Calculations on RuCp2/TiC(100), bare surface (molecular adsorption, coverage 0.82 nm⁻²) with r2SCAN+rVV10 yield a shortest nonbonded distance from adsorbate C to surface Ti of 3.13 Å.